First-principles data

C$_{10}$H$_9$N$_3$O$_2$S$_2$ in P-1; r2SCAN+rVV10; distance to the next valence band: 0.02 eV